Formula  Space group  Case  Functional  Remark  Result
Cd6HgTe7  R3m  -  vdW-DF-cx  -  directionally averaged hole effective mass (harmonic mean) 0.116 m₀
Mg2HgZn2Se5  R3m, no. 160  -  DFT (r2SCAN)  -  directionally averaged hole effective mass (harmonic mean) 0.367 m₀
Bi2STeSe  P2/m, no. 10  -  r2SCAN+rVV10  -  directionally averaged hole effective mass (harmonic mean) 0.205 m₀
CaLaAsS  R3m  -  DFT (PBEsol)  -  directionally averaged hole effective mass (harmonic mean) 0.530 m₀; shear modulus (VRH average) 37.25 GPa; Young's modulus (Voigt–Reuss–Hill average) 92.71 GPa; c11 112.1 GPa; c12 34.80 GPa
Li2BrClF8  P-4  -  r2SCAN+D3(BJ)-ATM  doubtful: it relaxed to a cell whose proportions differ from the given one's by over 8%  directionally averaged hole effective mass (harmonic mean) 3.537 m₀; largest normal-mode wavenumber at the simulation cell's Brillouin-zone center 590.4 cm^-1; E_mix (ref. LiBrF4 and LiClF4, both I-4) 1.093 meV/atom
AgGaSTe  I212121, no. 24  -  r2SCAN-L  doubtful  directionally averaged hole effective mass (harmonic mean) 0.633 m₀
Ba3SiSeS3O  R3m, no. 160  -  DFT (PBEsol)  doubtful: two programs disagree under PBEsol  directionally averaged hole effective mass (harmonic mean) 1.085 m₀
Ti3Pt3GeSi2  Imm2, no. 44  -  WC  -  directionally averaged hole effective mass (harmonic mean) 0.727 m₀
CdZn2S3  I-4m2, no. 119  -  AM05+U  -  directionally averaged hole effective mass (harmonic mean) 0.381 m₀
InGaAlN3  Cm, no. 8  -  DFT-LDA  doubtful  directionally averaged hole effective mass (harmonic mean) 0.429 m₀
Cs4Au2BiSb  Amm2, no. 38  -  PBEsol+D3(BJ)  -  directionally averaged hole effective mass (harmonic mean) 0.968 m₀
AgRbBi2S4  C2, no. 5  -  DFT (r2SCAN)  -  directionally averaged hole effective mass (harmonic mean) 0.770 m₀
Na2BaSnO4  I-42m, no. 121  -  DFT (PBEsol)  -  directionally averaged hole effective mass (harmonic mean) 1.523 m₀; shear modulus (VRH average) 19.65 GPa; Young's modulus (Voigt–Reuss–Hill average) 53.26 GPa; c11 140.1 GPa; c12 39.81 GPa; c13 45.86 GPa
Ga7P4As3  R3m, no. 160  -  DFT (r2SCAN)  -  directionally averaged hole effective mass (harmonic mean) 0.188 m₀
ordered AlTe0.5S0.5  C2/m, no. 12  -  rev-vdW-DF2  -  directionally averaged hole effective mass (harmonic mean) 0.423 m₀; shear modulus (VRH average) 13.13 GPa; Young's modulus (Voigt–Reuss–Hill average) 34.02 GPa; largest normal-mode wavenumber at the simulation cell's Brillouin-zone center 450.5 cm^-1; E_mix (ref. AlTe and AlS, both P-3m1) 38.98 meV/atom; Poisson's ratio (Voigt–Reuss–Hill average) 0.295
La4Ti4SiGeO18  Cm, no. 8  -  DFT (r2SCAN)  doubtful  directionally averaged hole effective mass (harmonic mean) 2.812 m₀
BeZnS2  I-42d, no. 122  -  DFT (PBEsol)  -  directionally averaged hole effective mass (harmonic mean) 0.589 m₀; shear modulus (VRH average) 47.93 GPa; Young's modulus (Voigt–Reuss–Hill average) 121.7 GPa; c11 133.0 GPa; c12 67.66 GPa
CsLi2AsBr6  R-3, no. 148  -  DFT (r2SCAN)  -  directionally averaged hole effective mass (harmonic mean) 2.569 m₀
KLiS  P4/nmm, no. 129  using the RbLiS cell parameters  WC  doubtful  directionally averaged hole effective mass (harmonic mean) 1.180 m₀
KYF4  P4/mmm, no. 123  -  DFT (PBEsol)  doubtful  directionally averaged hole effective mass (harmonic mean) 2.392 m₀
NaCaScF6  P3, no. 143  -  DFT (PBEsol)  doubtful  directionally averaged hole effective mass (harmonic mean) 4.739 m₀
CsRbCdZrO4  I-4, no. 82  -  optB88-vdW  doubtful  directionally averaged hole effective mass (harmonic mean) 2.896 m₀
Rb2TlPO4  I-42m, no. 121  -  HLE16  doubtful  directionally averaged hole effective mass (harmonic mean) 5.289 m₀
Pb2MnTeO6  Fm-3m, no. 225  -  HSE12  not the ground state; doubtful  directionally averaged hole effective mass (harmonic mean) 0.818 m₀
KCdSbCl6  P312  -  hybrid DFT (HSE06)  doubtful  directionally averaged hole effective mass (harmonic mean) 6.357 m₀
Tl2ZnF4  I4/mmm  -  DFT (r2SCAN)  -  directionally averaged hole effective mass (harmonic mean) 1.632 m₀
Li2Be2PAs  P4mm  -  AK13  -  directionally averaged hole effective mass (harmonic mean) 0.409 m₀
Fr2Rb6TeSe3  Fmm2  -  MS0  -  directionally averaged hole effective mass (harmonic mean) 2.041 m₀; E_mix (ref. FrRb3Te2 and FrRb3Se2, both P-4m2) 4.989 meV/atom
HfSe2I2  C2/m, no. 12  -  rVV10  -  directionally averaged hole effective mass (harmonic mean) 1.204 m₀; shear modulus (VRH average) 11.09 GPa; Young's modulus (Voigt–Reuss–Hill average) 28.36 GPa; Poisson's ratio (Voigt–Reuss–Hill average) 0.279
BeOsGe  I4mm, no. 107  -  DFT (PBEsol)  doubtful  directionally averaged hole effective mass (harmonic mean) 0.186 m₀
Cs2Ag2HfSe4  C222, no. 21  -  DFT (r2SCAN)  -  directionally averaged hole effective mass (harmonic mean) 0.815 m₀
AlGeP  R3m, no. 160  -  DFT (PBEsol)  -  directionally averaged hole effective mass (harmonic mean) 0.169 m₀; shear modulus (VRH average) 46.33 GPa; Young's modulus (Voigt–Reuss–Hill average) 116.4 GPa; c11 148.5 GPa; c12 51.49 GPa